{"compound": "Fe₂Li₂PAs", "space_group": "P4mm, #99", "system": "-2.25% uniaxial strain along [001]", "method": "PBEsol", "cell parameter a [Å]": 3.720, "cell parameter along the c axis [Å]": 5.847, "density ρ [g/cm3]": 4.749, "mean distance to the closest neighbouring atom [Å]": 2.345, "min. P–1NN distance [Å]": 2.193, "distance from phosphorus to the furthest atom in its first coordination sphere [Å]": 2.193}
{"compound": "HfAl₂BaO₆", "space_group": "R32, #155", "method": "HSE06@PBE", "theoretical direct band gap [eV]": 4.985}
{"compound": "Fe₃MoGe₄", "space_group": "R3, #146", "method": "MACE-MPA-0 (machine-learned potential)", "lowest zone-centre optic mode frequency (negative when imaginary) [cm^-1]": 90.10}
{"compound": "ZnMg₃O₄", "space_group": "R3̄m, #166", "system": "-0.5% uniaxial strain along [11-20]", "method": "r2SCAN", "strain energy [meV per atom]": 0.216, "longitudinal stress in uniaxial tension (+) or compression (−) [GPa]": -1.491}
{"compound": "Mn₂Zn₂SeTe₃", "space_group": "P3m1, #156", "method": "WC", "E_f [eV atom⁻¹]": -0.1}
{"compound": "PbCdSeTe", "space_group": "R3m", "system": "+1.2% biaxial strain in the (10-10) plane", "method": "PBE", "strain energy [meV per atom]": 1.634, "avg. in-plane stress (+ = tension) [GPa]": 0.814}
{"compound": "Zn₂Hg₂SeTe₃", "space_group": "Pm, #6", "system": "+2% biaxial strain in the (001) plane, other dimensions held", "method": "PET-OMAD-S (machine-learned potential)", "strain energy [meV per atom]": 7.310, "avg. in-plane stress (+ = tension) [GPa]": 1.899}
{"compound": "MgSiAs₂O₈", "space_group": "Amm2, #38", "method": "r2SCAN", "electron effective mass [m0]": 0.41}
{"compound": "elemental bismuth-II", "method": "LDA", "remark": "doubtful: it includes the strain energy of another functional's geometry", "relative energy vs. the Pm3̄m polymorph [meV per atom]": -5.38}
{"compound": "Cd₄MgS₅", "space_group": "I4̄, #82", "method": "PET-MAD-S 1.6 (machine-learned potential)", "bulk modulus B [GPa]": 60}
{"compound": "Al₂YN₃", "space_group": "P3̄m1, #164", "method": "r2SCAN", "isotropic shear modulus μ (Hill approximation) [GPa]": 127.3, "polycrystalline Young's modulus (Hill) [GPa]": 319.8, "elastic stiffness c11 [GPa]": 403.1, "elastic stiffness c12 [GPa]": 145.0, "elastic stiffness c13 [GPa]": 85.96}
{"compound": "NaCl-type titanium monosulphide", "experiment": "TiS (P63/mmc): density = 4.57 g/cm³ (x-ray)", "method": "PBEsol", "density ρ [g/cm3]": 4.507, "mean distance to the closest neighbouring atom [Å]": 2.451, "cell parameter a [Å]": 4.902, "average distance from the Ti site to its 6 nearest neighbors [Å]": 2.451}